Compound  Space group  Method  Remark  Excess enthalpy over a mechanical mixture of P4/nmm WO3 and P4/nmm MoO3 [meV per atom]
ordered Mo0.5W0.5O3  #99  PBEsol  doubtful: the cell and its end members may not have kept one structure  3.369